{"formula": "monoclinic ordered Sn₀.₅Ge₀.₅O₂", "sg": "P2₁/c, monoclinic", "case": "(001) in-plane biaxial strain of +1%", "xc": "LDA", "calculated electronic band gap [eV]": 0.5}
{"formula": "rhombohedral Al₃N₇Sc₄", "sg": "R3̄m, rhombohedral", "case": "under biaxial strain of +2% in the (0001) plane, other dimensions fixed", "xc": "MACE-MPA-0+D3(BJ) (machine-learned potential)", "elastic strain energy [meV/atom]": 13.94, "mean in-plane stress (negative in compression) [GPa]": 10.76}
{"formula": "monoclinic ordered MnGeSe₁.₅Te₀.₅", "sg": "Pm, monoclinic", "case": "uniaxial strain ε = -0.8% along [100]", "xc": "rev-vdW-DF2", "a [Å]": 3.956, "b [Å]": 3.961, "lattice parameter c [Å]": 11.28, "D_calc [g/cm^3]": 5.822, "mean distance to the closest neighbouring atom [Å]": 2.682, "shortest center-to-vertex distance in the Se coordination polyhedron [Å]": 2.627}
{"formula": "tetragonal Ca₂InO₂P", "sg": "I4/mmm, tetragonal", "xc": "PBEsol", "D_calc [g/cm^3]": 4.095, "mean distance to the closest neighbouring atom [Å]": 2.324, "a [Å]": 4.348, "lattice parameter c [Å]": 11.06, "mean distance between the calcium site and the 4 closest atoms [Å]": 2.271}
{"formula": "tetragonal BaNbO₆ScSr", "sg": "P4/nmm, tetragonal", "case": "under uniaxial strain of -3.6% in the [110] direction, other dimensions fixed", "xc": "PBE", "mean distance to the closest neighbouring atom [Å]": 2.137, "shortest center-to-vertex distance in the Ba coordination polyhedron [Å]": 2.784, "distance from barium to the furthest atom in its first coordination sphere [Å]": 3.008}
{"formula": "trigonal Mo₂N₆TaW₃", "sg": "P3m1, trigonal", "case": "(0001) in-plane biaxial strain of +0.8%", "xc": "PET-OMat-S (machine-learned potential)", "elastic strain energy [meV/atom]": 2.206, "mean in-plane stress (negative in compression) [GPa]": 4.179}
{"formula": "rhombohedral PdPtSTe", "sg": "R3m, rhombohedral", "xc": "PET-OMat-S (machine-learned potential)", "remark": "doubtful: it includes the strain energy of another functional's geometry", "E_form [eV atom⁻¹]": -0.1}
{"formula": "orthorhombic CoNiPdPt", "sg": "Pmmm, orthorhombic", "xc": "RPBE", "remark": "doubtful: it includes the strain energy of another functional's geometry", "E_form [eV atom⁻¹]": 0.0}